KBiTi2Se6 (P4/mmm)
functional: GGA-PBEsol
remark: doubtful: it includes the strain energy of another functional's geometry
formation energy per atom: -0.8 eV atom⁻¹